DFT results

amorphous Al2O3 with 7.2 F per nm², reaction RuCp2 → Ru(C5H5)* + C5H5* (RuCp2 = bis(cyclopentadienyl)ruthenium), 1.11 nm² cell / optB88-vdW//r2SCAN+rVV10 (remark: r2SCAN+rVV10 missed its lab check on barriers; a lower path may exist; a structure isn't fully relaxed; one patch of a glass that a learned potential made; the slab has a lower form) / transition-state energy relative to the adsorbed state: 3.06 eV / ΔE$_{TS}$ (vs. separated reactants): 1.98 eV